Within r2SCAN, cubic TaRhNi₄ in F4̄3m, no. 216 (biaxially strained by -1.5% in the (001) plane) is found to have a lowest optical phonon frequency at Γ (imaginary shown as negative) of 119.8 cm-1.
tetragonal LiY₂AuO₂Te₂ in P4̄m2, no. 115 was studied in HSE06, where its computed smallest direct gap equals 2.067 eV.
rhombohedral Mg₂Be₃STe₄ in R3m, no. 160 was studied in PBEsol, where its incompressibility equals 49 GPa.
trigonal AsSeCl in P3m1, no. 156 was studied in PET-OMat-S+D3(BJ) (machine-learned potential), where its volume per atom equals 24 Å³/atom.
Ca2LaTaO6 in R-3 was studied in B3LYP, where its lowest optical phonon frequency at Γ (imaginary shown as negative) equals 124.0 cm-1.
Within PBEsol, rhombohedral Zr₃O in R3̄c, no. 167 (lattice parameters set to Zr₃N values) is found to have a computed band gap of 0.0 eV.
Within HSE06, ScCuO2 in C2/m is found to have a computed band gap of 3.6 eV. In the lab, ScCuO2 (phase not stated) shows an optical gap of 3.3 eV.
Within SCAN+rVV10, trigonal AcHgO₆I in P312, no. 149 (+3% biaxial strain in (0001), no Poisson relaxation) is found to have a computed band gap of 1.6 eV.